Simulation summary

zinc-blende InBi, (110) slab | DFT-r2SCAN | adsorption energy of intact CO2 (r²SCAN): -0.14 eV